First-principles data

Compound & Symmetry & Method & Theoretical band gap [eV] \\
\hline
TiRu$_{6}$P$_{4}$ & P-6m2, No. 187 & LAK & 0.00 \\
K$_{4}$CdP$_{2}$ & R-3m, No. 166 & DFT-LDA & 0.87 \\
Mg$_{2}$Cd$_{4}$Se$_{5}$Te & P3m1, No. 156 & HSE & 1.17 \\
TaGaB & P2$_{1}$/m, No. 11 & HSE & 0.00 \\